DFT results

| Crystal | Symmetry | Case | Method | Result |
|---|---|---|---|---|
| Ge1 Pt1 S2 Se2 | P3m1, no. 156 | (0001) in-plane biaxial strain of +1.5% | PBE+D3(BJ) | atomic volume 20.3 Å3/atom |
| pyrite-type SnO2 | Pa-3 | +1% biaxial strain in the (111) plane | DFT-PBE | strain energy 2.256 meV atom⁻¹; average of the two in-plane principal stresses (tension taken as positive) 3.350 GPa |